DFT results

Sc₃Sb₂Te in C2/m, monoclinic by DFT-PBEsol (remark: doubtful: it relaxed to a cell whose proportions differ from the given one's by over 8%) => D(E) averaged from about 0.2 eV below to about 0.2 eV above EF 0.377 states/eV per atom, shear modulus (VRH average) 40.94 GPa, E_Hill 103.1 GPa, VRH Poisson's ratio 0.259, speed of sound (longitudinal, polycrystalline) 4.690 km s⁻¹, transverse wave speed cT in a polycrystalline solid 2.673 km s⁻¹
Ag₃MnS₄ in I4̄2m, tetragonal by DFT (LDA) => D(E) averaged from about 0.2 eV below to about 0.2 eV above EF 0.324 states/eV per atom, spin polarisation near the Fermi level 84.08 %, maximum atom-resolved spin moment 1.998 Bohr magnetons
Pd5Au2Sb in I4/mmm, (100) surface, 10.2 Å film by v2-sregTM => D(E) averaged from about 0.2 eV below to about 0.2 eV above EF 0.543 states/eV per atom
Ga₃FeSc₄ (110) in P4/mmm, tetragonal, 11.3 Å thick by DFT (LDA) => D(E) averaged from about 0.2 eV below to about 0.2 eV above EF 0.841 states/eV per atom
Ag₈Au (110) in I4/mmm, tetragonal, 18.2 Å thick by DFT (LDA) => D(E) averaged from about 0.2 eV below to about 0.2 eV above EF 0.264 states/eV per atom
Sn₃PdLa₃Ge₂ (101̄0) in P6̄2m, hexagonal, 19.8 Å thick by hybrid DFT (HSE06) (remark: doubtful: the cells may differ in a second way, such as a distortion that only some of them made, so their differences needn't come from the stated change) => D(E) averaged from about 0.2 eV below to about 0.2 eV above EF 0.326 states/eV per atom
ordered TiIn₀.₈Al₀.₂ (110) in P4/mmm, tetragonal, 8.3 Å thick by HSE12s => D(E) averaged from about 0.2 eV below to about 0.2 eV above EF 0.793 states/eV per atom
Sn₃RuY (100) in I4mm, tetragonal, 4.7 Å thick by hybrid DFT (HSE06) (remark: doubtful: the cells may differ in a second way, such as a distortion that only some of them made, so their differences needn't come from the stated change) => D(E) averaged from about 0.2 eV below to about 0.2 eV above EF 0.338 states/eV per atom
PdPtCoV in I4̄m2, tetragonal by DFT-PBEsol (remark: doubtful) => D(E) averaged from about 0.2 eV below to about 0.2 eV above EF 0.995 states/eV per atom, ⟨vF⟩ 2.568 10⁵ m/s, spin polarisation near the Fermi level -44.17 %, shear modulus (VRH average) 91.86 GPa, E_Hill 243.4 GPa, C11 282.8 GPa
IrTa (110) in P4/mmm, tetragonal, 8.1 Å thick by mBEEF => D(E) averaged from about 0.2 eV below to about 0.2 eV above EF 0.898 states/eV per atom
Ti4TaRu5 in P4/mmm, (110) surface, 4.3 Å film by AM05 (remark: doubtful) => D(E) averaged from about 0.2 eV below to about 0.2 eV above EF 0.624 states/eV per atom
Al₂Ba₃GeSi, (100)-cut slab, thickness: approx. 11 Å, indexing: ordered cell, substitution: Zn for outermost Al by DFT-PBEsol => D(E) averaged from about 0.2 eV below to about 0.2 eV above EF 0.725 states/eV per atom
Ce2Ru2Al in Cmce, (010) surface, 9.9 Å film by hybrid DFT (HSE06) => D(E) averaged from about 0.2 eV below to about 0.2 eV above EF 0.772 states/eV per atom
Al₂Fe₃ (100) in Fdd2, orthorhombic, 6.4 Å thick by HISS (remark: doubtful: the cells may differ in a second way, such as a distortion that only some of them made, so their differences needn't come from the stated change) => D(E) averaged from about 0.2 eV below to about 0.2 eV above EF 0.186 states/eV per atom, spin polarisation near the Fermi level 24.48 %, maximum atom-resolved spin moment 3.182 Bohr magnetons
WPd8 in I4/mmm, (110) surface, 5.8 Å film by DFT (r2SCAN) => D(E) averaged from about 0.2 eV below to about 0.2 eV above EF 0.665 states/eV per atom
AlAg₂Y (110) in Fm3̄m, cubic, 9.5 Å thick by DFT-PBEsol => D(E) averaged from about 0.2 eV below to about 0.2 eV above EF 0.551 states/eV per atom
Ni₂SmGe₂ (100) in I4/mmm, tetragonal, 4.1 Å thick by DFT (r2SCAN) => D(E) averaged from about 0.2 eV below to about 0.2 eV above EF 1.073 states/eV per atom, spin polarisation near the Fermi level 48.60 %, maximum atom-resolved spin moment 5.384 Bohr magnetons
RuNi2Cu2 in R-3m, (11-20) surface, 7.7 Å film by DFT (r2SCAN) => D(E) averaged from about 0.2 eV below to about 0.2 eV above EF 1.069 states/eV per atom
tetragonal U₃Si by hybrid DFT (HSE06) => D(E) averaged from about 0.2 eV below to about 0.2 eV above EF 1.019 states/eV per atom
AuZr₂Ge₂ (100) in P4/mbm, tetragonal, 10.2 Å thick by DFT (LDA) => D(E) averaged from about 0.2 eV below to about 0.2 eV above EF 0.696 states/eV per atom
Ni₂LaSbN (100) in Cmcm, orthorhombic, 7.5 Å thick by DFT-PBEsol => D(E) averaged from about 0.2 eV below to about 0.2 eV above EF 0.692 states/eV per atom
AlZn₃Sc₄ (112̄0) in R3̄m, rhombohedral, 11.7 Å thick by DFT-PBEsol => D(E) averaged from about 0.2 eV below to about 0.2 eV above EF 1.025 states/eV per atom
Cu₅Ag (110) in P4/mmm, tetragonal, 3.7 Å thick by DFT-PBEsol => D(E) averaged from about 0.2 eV below to about 0.2 eV above EF 0.301 states/eV per atom
LaAuGe in P-6m2 by DFT (r2SCAN) => D(E) averaged from about 0.2 eV below to about 0.2 eV above EF 0.553 states/eV per atom, ⟨vF⟩ 3.121 10⁵ m/s